Within HSE06, the Sr3SSe2 (11-20) surface (P-3m1) (8.7 Å thick layer) is found to have a surface energy γ of 0.76 J/m^2.